Calculations on an O atom (bonded to 1 In, 1 Ga and 1 Zn at 1.80 to 2.05 Å) in amorphous 2:2:1 indium-gallium-zinc oxide (pristine, quenched model 3) with HSE06 on r2SCAN geometries (remark: such values missed their lab check; a learned potential made the glass) yield a NQCC C_Q for ¹⁷O of 5.57 MHz.

Calculations on an O atom (bonded to 1 Ga and 3 Zn; to 1 Ga and 2 Zn without the defect; 3.02 Å from the defect) at an O vacancy (charge 0; the missing O was bonded to 4 Zn; nearest metals Zn at 1.5 Å, Zn at 1.5 Å, Zn at 1.8 Å, Ga at 2.9 Å and Zn at 3.0 Å) in amorphous oxide of Ga and Zn in the atomic ratio 1:2 with LAK on r2SCAN geometries (remark: such values missed their lab check; a learned potential made the glass) yield a NQCC C_Q for ¹⁷O of 2.03 MHz.

Calculations on an O atom (bonded to 1 In, 1 Ga and 2 Zn; to 2 In and 2 Zn without the defect; 2.65 Å from the defect) at an O vacancy (charge +2; the missing O was bonded to 1 In, 1 Ga and 1 Zn; nearest metals Zn at 2.2 Å, In at 2.2 Å, Ga at 2.3 Å, Zn at 3.3 Å and In at 3.4 Å) in amorphous In-Ga-Zn oxide (In:Ga:Zn = 4:2:3) with LAK on r2SCAN geometries (remark: such values missed their lab check; a learned potential made the glass) yield a NQCC C_Q for ¹⁷O of 2.52 MHz.

With LAK on r2SCAN geometries, we obtain for an O atom (bonded to 1 In, 2 Ga and 1 Zn; 3.07 Å from the defect) at interstitial H (charge -1; as a hydroxyl; nearest metals Zn at 2.5 Å, In at 2.7 Å, In at 2.9 Å, Zn at 3.0 Å and In at 3.4 Å) in a-InGaZnO$_{4}$ at a low density of 5.24 g/cm³ (remark: such values missed their lab check; a learned potential made the glass; the structure isn't a minimum in HSE06; it may ionize in a larger cell; metals trap two of the electrons, and in HSE06 such forms are almost never as stable as charge +1; the sign means little, as η is near 1) a NQCC C_Q for ¹⁷O of 2.84 MHz.